{"formula": "YNiIr2Si2", "sg": "Imma", "xc": "r²SCAN", "magnetic moment per atom [μB/atom]": 0.00}
{"formula": "ThAsSe", "sg": "No. 129", "case": "wavelength: 555, thickness: 200", "xc": "PBEsol, from the optical spectrum", "ωp,intra [eV]": 5.08}
{"formula": "double perovskite NiMnIn2O6", "xc": "r²SCAN+rVV10", "heat of formation [eV atom⁻¹]": -1.81}
{"formula": "Sc5S7", "sg": "No. 12", "xc": "r²SCAN", "width of the photon-energy interval showing hyperbolic behaviour [eV]": 0.41, "CIE 1976 a,b chroma": 11, "CIELAB L*": 56, "redness (a*)": 0.00, "CIELAB b*": -11, "lowest principal plasma energy [eV]": 0.87}
{"formula": "YAlN2", "sg": "No. 26", "case": "(110) face", "xc": "r²SCAN", "surface energy σ [J m-2]": 1.29}
{"formula": "double perovskite barium nickel tungstate", "case": "temperature: 300, grain: 20, mass of: Ba, mass: 40.0", "xc": "Boltzmann equation in r²SCAN+U, with Ba's mass set to 40", "remark": "without scattering by spins", "orientation-averaged phonon thermal conductivity at 300 K from the Boltzmann transport equation using r²SCAN+U and a modified mass for one element [W m-1 K-1]": 7.37, "lattice thermal conductivity along the most conductive direction at 300 K from the Boltzmann transport equation (r2SCAN+U, atomic mass of one element changed) [W m-1 K-1]": 7.37, "r2SCAN+U BTE phonon thermal conductivity κph in the direction of poorest heat conduction at 300 K, with one element's atomic mass changed [W m-1 K-1]": 7.37, "κL,max/κL,min at 300 K with the mass of one element modified (r²SCAN+U, BTE)": 1.00, "directionally averaged lattice thermal conductivity of the isotopically pure crystal at 300 K from the Boltzmann transport equation using r²SCAN+U, with an altered atomic mass for one element [W m-1 K-1]": 7.44, "κ_lat(300 K) along the a axis from the BTE with r2SCAN+U force constants and mass substitution on one element [W m-1 K-1]": 7.37}
{"formula": "magnesium orthotellurate", "sg": "No. 148", "xc": "Boltzmann equation in r²SCAN", "relative coherence contribution to the lattice thermal conductivity at 300 K (r2SCAN) [%]": 7.22, "lattice thermal conductivity anisotropy ratio κ_max/κ_min at 300 K (BTE, r2SCAN)": 1.00, "lattice contribution to the thermal conductivity along the least conducting axis at 300 K, calculated by solving the BTE with the r²SCAN functional [W m-1 K-1]": 8.37, "r2SCAN average phonon linewidth-to-frequency ratio at 300 K [%]": 1.6, "average lattice thermal conductivity at 300 K from the Boltzmann transport equation with r2SCAN [W m-1 K-1]": 8.37}
{"formula": "NaAgGa2O4", "sg": "No. 7", "case": "temperature: 300", "xc": "Boltzmann equation in r²SCAN", "average lattice thermal conductivity at 300 K from the Boltzmann transport equation with r2SCAN [W m-1 K-1]": 3.05, "lattice contribution to the thermal conductivity along the least conducting axis at 300 K, calculated by solving the BTE with the r²SCAN functional [W m-1 K-1]": 2.68, "lattice thermal conductivity anisotropy ratio κ_max/κ_min at 300 K (BTE, r2SCAN)": 1.24, "r2SCAN average phonon linewidth-to-frequency ratio at 300 K [%]": 3.0, "relative coherence contribution to the lattice thermal conductivity at 300 K (r2SCAN) [%]": 10.79}
{"formula": "gallium(III) nitride", "xc": "HSE06, on the structure from r²SCAN", "electronic contribution to the relative permittivity at the HSE06 level": 5.14, "lab value": "electronic permittivity = 5.2"}
{"formula": "HgPb4", "sg": "No. 87", "case": "spin-orbit: if heavy", "xc": "Eliashberg theory (on r²SCAN's linear response, with PBEsol's spin-orbit correction)", "ξ_clean (r²SCAN, incl. spin-orbit coupling correction, if any) [nm]": 41, "relative spread of the superconducting gap over the Fermi surface (r2SCAN, with any SOC correction) [%]": 18, "λ⟨ω²⟩ (r2SCAN, with any SOC correction) [meV²]": 44}
{"formula": "CuPt-type PdAg", "xc": "r²SCAN", "volume [Å³/atom]": 16.0}
{"formula": "Sr2Fe3O8", "sg": "No. 2", "case": "(112) face", "xc": "r²SCAN", "surface energy σ [J m-2]": 0.56}
{"formula": "Zn2GeTe4", "sg": "I-42m", "xc": "HSE06", "calculated band gap [eV]": 1.12}
{"formula": "Cu2ZnSnSe2S2", "sg": "No. 42", "xc": "r²SCAN, quasi-harmonic to first order", "direction-averaged linear expansion coefficient αL(300 K) computed with the r2SCAN functional [10⁻⁶/K]": 9.7, "average linear thermal expansion coefficient from 300 to 1000 K calculated with r2SCAN [10⁻⁶/K]": 10.5, "average Grüneisen parameter at 300 K (r2SCAN)": 1.11, "αV BT (300 K, r²SCAN) [MPa/K]": 2.00}
{"formula": "CdAl4As4Se", "sg": "No. 160", "case": "(11-23) face", "xc": "r²SCAN+rVV10", "remark": "may be polar", "surface energy σ [J m-2]": 0.97}
{"formula": "TaMn3", "sg": "Fm-3m", "case": "(110) surface", "xc": "r²SCAN", "vacuum work function [eV]": 4.44}